amorphous SiO₂ surface bearing 4.1 OH groups per nm², reaction O-H* + HfCp(NMe2)3 → O-Hf(C5H5)(NMe2)2* + HNMe2 (HfCp(NMe2)3 = (cyclopentadienyl)tris(dimethylamido)hafnium) at a full inhibitor layer of butanoic acid (bound by nPrCOOH + OH* → C4H7O2* + H2O; 3.4 per nm²), 10 Pa gas pressure, 1.45 nm² cell
functional: transition-state theory on HSE06-D3(BJ)//r²SCAN+rVV10
remark: not checked against measurements; from a constrained structure, not a true saddle; one patch of a glass that a learned potential made; the separated products may be too high; the slab has a lower form; with estimated vibrations
common logarithm of the net per-site reaction rate in s⁻¹ at 150 °C, competition from other reactions ignored: -12.5
common logarithm of the net per-site reaction rate in s⁻¹ at 250 °C, competition from other reactions ignored: -11.1
common logarithm of the net per-site reaction rate in s⁻¹ at 350 °C, competition from other reactions ignored: -10.1

bare Ru(0001), reaction Ru(tmm)(CO)3 → C7H5O3Ru* + H* (by C-H scission; Ru(tmm)(CO)3 = tricarbonyl(trimethylenemethane)ruthenium) at a full inhibitor layer of trimethylamine (bound by NMe3 → C3H8N* + ½ H2; 3.2 per nm²), 1.57 nm² cell, gas at 10 Pa
functional: transition-state theory on r²SCAN+rVV10
remark: not checked against measurements; assumes that the H is carried off; with estimated vibrations
common logarithm of the net per-site reaction rate in s⁻¹ at 150 °C, competition from other reactions ignored: -6.7
common logarithm of the net per-site reaction rate in s⁻¹ at 250 °C, competition from other reactions ignored: -5.7
common logarithm of the net per-site reaction rate in s⁻¹ at 350 °C, competition from other reactions ignored: -4.9

a-Si₃N₄ with an areal density of 4.3 per nm² for NH₂ and 4.3 per nm² for NH, reaction [CHO2]* + Mo(CO)6 → [CHO2]Mo(CO)5* + CO at a full inhibitor layer of HCOOH (bound by HCOOH + NH2* → CHO2* + NH3; 4.3 per nm²), less one molecule per cell,, 10 Pa gas pressure, 1.16 nm² cell
functional: transition-state theory on optB88-vdW//r²SCAN+rVV10
remark: not checked against measurements; its edge-sharing tetrahedra may be unusually reactive; one patch of a glass that a learned potential made; the slab has a lower form; with estimated vibrations
common logarithm of the net per-site reaction rate in s⁻¹ at 150 °C, competition from other reactions ignored: -5.6
common logarithm of the net per-site reaction rate in s⁻¹ at 250 °C, competition from other reactions ignored: -4.4
common logarithm of the net per-site reaction rate in s⁻¹ at 350 °C, competition from other reactions ignored: -3.6

bare W(110), reaction Hf(OiPr)4 → C12H27HfO4* + H* (by C-H scission; Hf(OiPr)4 = tetraisopropoxohafnium) at a full inhibitor layer of bis(dimethylamino)dimethylsilane (bound by SiMe2(NMe2)2 → SiC4H12N* + C2H6N*; 1.3 per nm²), 1.48 nm² cell, gas at 10 Pa
functional: transition-state theory on rev-vdW-DF2//r²SCAN+rVV10
remark: not checked against measurements; an unconfirmed saddle; assumes that the H is carried off; the inhibitors move aside, over an unknown barrier; with estimated vibrations
common logarithm of the net per-site reaction rate in s⁻¹ at 150 °C, competition from other reactions ignored: -12.8
common logarithm of the net per-site reaction rate in s⁻¹ at 250 °C, competition from other reactions ignored: -11.6
common logarithm of the net per-site reaction rate in s⁻¹ at 350 °C, competition from other reactions ignored: -10.8

clean copper (111) surface, reaction HfCl4 → HfCl3* + Cl* at a full inhibitor layer of acetylacetone (enol) (bound by Hacac → C5H7O2* + ½ H2; 2.7 per nm²), less one molecule per cell,, 10 Pa gas pressure, 1.48 nm² cell
functional: transition-state theory on r²SCAN+rVV10
remark: not checked against measurements; its electronic state is in doubt; the product can fall back, so it assumes a further step that takes 1 s; with estimated vibrations
common logarithm of the net per-site reaction rate in s⁻¹ at 150 °C, competition from other reactions ignored: -9.5
common logarithm of the net per-site reaction rate in s⁻¹ at 250 °C, competition from other reactions ignored: -7.5
common logarithm of the net per-site reaction rate in s⁻¹ at 350 °C, competition from other reactions ignored: -6.2

clean molybdenum (110) surface, reaction Ru(tmm)(CO)3 → Ru(tmm)(CO)2* + CO* (Ru(tmm)(CO)3 = tricarbonyl(trimethylenemethane)ruthenium) at a full inhibitor layer of butylphosphonic acid (bound by BuPO3H2 → PC4H10O3* + ½ H2; 5.9 per nm²), less one molecule per cell,, 10 Pa gas pressure, 1.54 nm² cell
functional: transition-state theory on rev-vdW-DF2//r²SCAN+rVV10
remark: not checked against measurements; a structure isn't fully relaxed; from a constrained structure, not a true saddle; the final products' energy is unknown; the inhibitors move aside, over an unknown barrier; the reference layer relaxed to a lower form; with estimated vibrations
common logarithm of the net per-site reaction rate in s⁻¹ at 150 °C, competition from other reactions ignored: -84.3
common logarithm of the net per-site reaction rate in s⁻¹ at 250 °C, competition from other reactions ignored: -68.7
common logarithm of the net per-site reaction rate in s⁻¹ at 350 °C, competition from other reactions ignored: -58.1

amorphous Al₂O₃ surface bearing 7.2 OH groups per nm², reaction [C3H7O]* + MoO2Cl2 → Cl* + [C3H7O]MoO2Cl at a full inhibitor layer of isopropanol (bound by iPrOH + OH* → C3H7O* + H2O; 3.6 per nm²), 10 Pa gas pressure, 1.11 nm² cell
functional: transition-state theory on optB88-vdW//r²SCAN+rVV10
remark: not checked against measurements; from a constrained structure, not a true saddle; one patch of a glass that a learned potential made; the constraint may raise the top; the slab has a lower form; the true top may be higher; with estimated vibrations
common logarithm of the net per-site reaction rate in s⁻¹ at 250 °C, competition from other reactions ignored: -2.0
common logarithm of the net per-site reaction rate in s⁻¹ at 400 °C, competition from other reactions ignored: -1.9
common logarithm of the net per-site reaction rate in s⁻¹ at 550 °C, competition from other reactions ignored: -1.7

amorphous HfO2 with 6.7 OH per nm², reaction O-H* + Hf(MeCp)2Me(OMe) → O-Hf(MeCp)2Me* + MeOH (Hf(MeCp)2Me(OMe) = methoxo(methyl)bis(methylcyclopentadienyl)hafnium) at a full inhibitor layer of acetic acid (bound by AcOH + OH* → C2H3O2* + H2O; 6.7 per nm²), less one molecule per cell,, 1.19 nm² cell, gas at 10 Pa
functional: transition-state theory on rev-vdW-DF2//r²SCAN+rVV10
remark: not checked against measurements; a surface atom is drawn up, over an unknown barrier; an unconfirmed saddle; one patch of a glass that a learned potential made; other bonds change too; with estimated vibrations
common logarithm of the net per-site reaction rate in s⁻¹ at 150 °C, competition from other reactions ignored: -15.0
common logarithm of the net per-site reaction rate in s⁻¹ at 250 °C, competition from other reactions ignored: -12.9
common logarithm of the net per-site reaction rate in s⁻¹ at 350 °C, competition from other reactions ignored: -11.5

clean TiN(100), reaction Ru(EtCp)(dmpd) → Ru(dmpd)* + EtCp* (Ru(EtCp)(dmpd) = (2,4-dimethylpentadienyl)(ethylcyclopentadienyl)ruthenium) at a full inhibitor layer of butylphosphonic acid (bound by BuPO3H2 → PC4H10O3* + ½ H2; 5.6 per nm²), 10 Pa gas pressure, 1.78 nm² cell
functional: transition-state theory on rev-vdW-DF2//r²SCAN+rVV10
remark: not checked against measurements; a surface atom is drawn up, over an unknown barrier; from a constrained structure, not a true saddle; its electronic state is in doubt; the final products' energy is unknown; with estimated vibrations
common logarithm of the net per-site reaction rate in s⁻¹ at 150 °C, competition from other reactions ignored: -132.1
common logarithm of the net per-site reaction rate in s⁻¹ at 250 °C, competition from other reactions ignored: -107.1
common logarithm of the net per-site reaction rate in s⁻¹ at 350 °C, competition from other reactions ignored: -90.0

amorphous TiO₂ surface bearing 4.1 OH groups per nm², reaction [C6H5N]H* + Hf(NMe2)4 → [C6H5N]Hf(NMe2)3* + HNMe2 (Hf(NMe2)4 = tetrakis(dimethylamido)hafnium) at a full inhibitor layer of aniline (bound by aniline + OH* → C6H6N* + H2O; 2.7 per nm²), 10 Pa gas pressure, 1.46 nm² cell
functional: transition-state theory on r²SCAN+rVV10
remark: not checked against measurements; one patch of a glass that a learned potential made; with estimated vibrations
common logarithm of the net per-site reaction rate in s⁻¹ at 150 °C, competition from other reactions ignored: -8.4
common logarithm of the net per-site reaction rate in s⁻¹ at 250 °C, competition from other reactions ignored: -4.3
common logarithm of the net per-site reaction rate in s⁻¹ at 350 °C, competition from other reactions ignored: -3.1